Calculated properties

## hydroxylated bixbyite Y2O3(111) surface with 3.1 bridging OH groups per nm², C atom (in C2H6Al; bonded to 3 H and Al; C-Al 1.97 Å) of the adsorbed product of the step O-H* + AlMe3 → O-AlMe2* + CH4, adsorbate coverage of 0.52 per nm²
r²SCAN on r²SCAN+rVV10 geometries results
remark: the product may have lower forms
ground-state Bader charge of C: -0.70 e
final-state partial charge on C from Bader analysis, including the charge of the core hole: -1.36 e
Bader electron gain ΔN of the adsorbate in response to core ionization (overestimates the transferred charge): 0.10

## In2O3 in the amorphous state, O atom (bonded to 4 In; 2.83 Å from the defect) at an O vacancy (charge 0; the missing O was bonded to 4 In; nearest metals In at 2.0 Å, In at 2.1 Å, In at 2.3 Å, In at 2.8 Å and In at 3.4 Å)
DFT-r2SCAN results
remark: such values missed their lab check; a learned potential made the glass; the structure isn't a minimum in HSE06; it may ionize in a larger cell
¹⁷O quadrupole coupling constant (C_Q): 3.19 MHz
electric field gradient asymmetry parameter: 0.19

## AlI2_ads + CuI_ads → AlI3_ads + Cu_ads on mixed Al/Cu-terminated η2-CuAl(001) (b < c < a)
RPBE//rev-vdW-DF2 results
remark: this method puts whole depositions too far uphill
surface reaction energy ΔE, each adsorbate in its own cell: 0.33 eV

## α-alumina, tantalum in an interstitial position (Ta(i)), total magnetic moment 1 μB for q = +4 and 0 μB for q = +3
HISS results
remark: the same atoms are lower as another defect; an unsure charge correction
mass-weighted displacement ΔQ between charge states +4 and +3: 4.55 amu^½ Å
maximum atomic displacement between charge states +4 and +3: 0.79 Å

## amorphous In-Ga-Zn oxide (In:Ga:Zn = 3:2:1), O atom (bonded to 2 Ga and 1 Zn; 3.22 Å from the defect) at an O vacancy (charge 0; the missing O was bonded to 2 In, 1 Ga and 1 Zn; nearest metals In at 1.7 Å, Ga at 1.8 Å, Zn at 2.2 Å, In at 2.4 Å and In at 3.4 Å)
LAK on r²SCAN geometries results
remark: such values missed their lab check; a learned potential made the glass
¹⁷O quadrupole coupling constant (C_Q): 4.44 MHz

## 3C-silicon carbide, substitutional vanadium on the silicon site, 3C polytype, charge 0, spin 1/2, about D2d symmetry, nucleus: Si with 4 C at 1.89 Å, 4.36 Å from the atom with the most spin, mean of 4 alike
DD-PBE0 on HSE06 geometries results
remark: the isotropic part lacks core polarization
²⁹Si isotropic hyperfine coupling constant: -0.91 MHz
anisotropic HF interaction constant b for ²⁹Si (defined by A∥ = a + 2b): -0.21 MHz

## Si(111) with one Si-H bond per outermost atom, of which 2.6 per nm² are converted to Si-I, recoil ejection of SiI from the surface, SiI recoiling as a unit along the outward normal, bound to the surface by 3 Si–Si bonds, its Si initially 2.48 Å below the uppermost atom, 1.15 nm² supercell at 0 K
PBEsol on r²SCAN geometries results
remark: the same calculation in r2SCAN missed its lab check on differences between elements' cohesive energies
energy cost of removing a neutral SiI group with both fragment and surface held rigid: 6.17 eV

## reaction Rh(acac)(cod)* → Rh(acac)* + cod* on Rh(211) precovered with 5.6 Al per nm², 1.78 nm² cell, acac: acetylacetonate, cod: 1,5-cyclooctadiene
r²SCAN+rVV10//rev-vdW-DF2 results
remark: the same calculation in rev-vdW-DF2 missed its lab check on clean surfaces' barriers; the slab's lower magnetic state isn't used
TS energy vs. gas-phase reactant: -2.75 eV

## rutile GeO2 (P42/mnm) with Ta on 2.08% of the Ge sites (7.5×10²⁰ cm⁻³), periodic array of neutral dopants, at the undoped r2SCAN lattice, no spin-orbit coupling
LAK on r²SCAN geometries results
remark: the same calculation in HSE06 missed its lab check; dopant states pin the Fermi level, so the carrier count is an estimate
cc component of the optical mass tensor for undoped host bands rigidly filled to the same electron density: 0.250 m₀
rigid-band optical mass m*_opt perpendicular to c of the undoped crystal at matched electron density: 0.316 m₀

## C (space group Fd-3m), Co on C's site, net spin 0 μB at charge +1 and 1 μB at charge 0
DFT-HSE06 results
remark: such energies were too low in their lab check
vertical optical emission energy, conduction band to defect, charge +1 before capture: 3.17 eV
vertical photoionisation energy for electron release from charge state 0: 3.69 eV
vertical emission energy for recombination of a valence band hole with the defect in charge state 0: 1.60 eV
vertical photoionization energy for hole emission from charge state +1: 2.13 eV

## (101) face of alpha-cristobalite (SiO2) bearing 4.9 silicon-bonded CH3 groups per square nanometer, F atom (bonded to Si of the surface) of reacted ClF3 (split into ClF (with no bond to the surface), CH3F (with CH3 from the slab, with no bond to the surface) and F (on Si)), adsorbate coverage of 0.61 per nm²
r²SCAN ΔSCF on r²SCAN+rVV10 geometries results
remark: not checked against measurements; other products may be lower
F 1s BE shift from the 3-atom average of F bonded to Cl in gas-phase ClF3: -1.33 eV
initial-state F 1s core-level shift vs. F bonded to Cl in gas-phase ClF3, averaged over 3 such atoms: -1.16 eV
ΔEFS(F 1s) relative to the mean over 3 F atoms bonded to Cl in gaseous ClF3: -0.17 eV

## orthorhombic hafnium oxide (HfO2) (space group No. 29), nitrogen–silicon defect pair (N(O)–Si(Hf)), q = +1, 3-coordinate O site, point group C1
RPBE at r²SCAN's lattice results
mean separation of the defect's silicon atom from 3 neighbouring oxygen atoms: 1.693 Å
d(N–O) at the defect: 1.556 Å

## Al substituting for Si at the coincidence interface of Si-terminated CoSi2(111) with N-terminated wurtzite AlN(000-1), substituting for Si 0.6 Å from the interface plane, one solute atom per 1.10 nm², matched at 9:13 surface cells, rotated by 13.9°, AlN strained by 0.7% and 0.7%
DFT-r2SCAN results
remark: not checked against measurements; an idealized interface, with no sites tried inside the AlN
segregation energy relative to a substitutional site in bulk CoSi2 (negative = favorable segregation): -1.00 eV

## gallium arsenide (GaAs), oxygen–silicon defect pair (O(As)–Si(Ga)), charge +1, spin 1/2, about C1 symmetry, nucleus: Ga with 3 As at 2.40 to 2.42 Å, 4.14 Å from the atom with the most spin
DFT-HSE06 results
remark: this charge is never the stable one
integrated spin magnetization in the atom's Voronoi volume: 0.075 electrons
Ns↑ − Ns↓ in the atom's PAW sphere: 0.003 electrons
Np↑ − Np↓ in the atom's PAW sphere: 0.037 electrons
d contribution to the site's PAW-sphere spin magnetisation: 0.001 electrons

## zinc selenide (ZnSe), substitutional lead on the zinc site (Pb(Zn)), charge +2, atom: Zn with 4 Se at 2.42 to 2.53 Å, 4.1 Å from the defect
DFT-r2SCAN results
ground-state Bader charge of Zn: 0.80 e
Δq_Bader(Zn) relative to the pristine bulk: 0.00 e

## Si2N2O (space group Cmc21), Al on Si's site next to a vacancy of N, in its lowest form at each charge
DFT-r2SCAN results
remark: the pair may not be bound; its two charges lie on unlike sites or axes; not checked against measurements
(-1/-2) charge transition level above the VBM: 4.15 eV
∂(ε(-1/-2) − E_VBM)/∂P: 37 meV/GPa
∂(E_CBM − ε(-1/-2))/∂P: 30 meV/GPa